Formula & Space group & Case & Theory & Remark & Result \\
\hline
Ti2WPt & Fm-3m & - & HSE06 & - & wavenumber of the lowest-lying optical phonon at the Brillouin zone centre (negative if imaginary) 170.0 cm^-1 \\
KAgBr2 & P4/nmm & - & PBEsol+D3(BJ) & - & E$_f$ -1.15 eV atom⁻¹ \\
Ta$_2$BaAs$_2$O$_{11}$ & R$\bar{3}$m & (11$\bar{2}$0) plane strained biaxially by -1.2% & PET-MAD-S 1.6 (machine-learned potential) & - & strain energy per atom 2.119 meV/atom; average in-plane stress (σ$_{xx}$ + σ$_{yy}$)/2 (tensile > 0) -1.847 GPa \\
ordered Mg$_{0.25}$Zn$_{0.75}$O & P$\bar{4}$m2 & - & r²SCAN & - & static dielectric constant ε$_0$ 8.0 \\
GeSiC$_3$ & R$\bar{3}$m & - & rVV10 & - & Debye temperature from elastic constants 852.0 K \\
B1 calcia & - & sheared by +3% between the [110] and [001] axes & rigid-ion Morse (force field) & - & strain energy per atom 1.743 meV/atom; stress in shear 1.369 GPa \\
Ga$_2$In$_2$PSbN$_2$ & Pm & - & HSE06 & - & E$_f$ 0.03 eV atom⁻¹ \\
tetragonal beryllium copper gallium sulfide (Be2CuGaS4) & I-42m, No. 121 & - & PET-MAD-S 1.6 (machine-learned potential) & - & E$_f$ -0.98 eV atom⁻¹ \\
BiSbSeTe$_2$ & R$\bar{3}$m & - & rVV10 & without LO-TO splitting & ω$_{max}$(Γ) 164 cm^-1 \\
SrZnO$_2$ (strontium zincate) & P3$_1$21 & - & MACE-MPA-0 (machine-learned potential) & - & E$_f$ -2.20 eV atom⁻¹ \\
Ti2NbV2Fe & C2/m & -3% biaxial strain in the (100) plane & r²SCAN+rVV10 & - & average volume per atom 14.4 Å3/atom \\
eta-Mn3N2 & I4/mmm & -0.8% uniaxial strain along [001] & HSE06 & - & computed band-gap energy 0.00 eV \\
β-vanadia & P2$_1$/m & -1.2% uniaxial strain parallel to [100] & HSE06+D3(BJ) & - & wavenumber of the lowest-lying optical phonon at the Brillouin zone centre (negative if imaginary) 100.0 cm^-1 \\
GaZnMg$_2$Sr & I4mm & - & r²SCAN & - & N(E) within ~0.2 eV of E$_F$ 0.616 states/eV per atom; Drude plasma energy ħω_p averaged over directions 5.395 eV; intraband plasma frequency ω$_p$ (E ∥ ab) 4.841 eV; bare c-axis plasma frequency ω$_p$,c 6.359 eV; orientationally averaged ρλ figure of merit 12.10 10⁻¹⁶ Ω m²; in-plane ρλ product 12.93 10⁻¹⁶ Ω m² \\
MgZnSn2As4 & I-4 & - & PBEsol+SOC & doubtful: the gap is so narrow that the bands may be crossed or inverted & computed band-gap energy 0.04 eV \\
Mn3MoRu2 & P4/mmm & - & r²SCAN & doubtful & net magnetization 1.26 Bohr magnetons per atom \\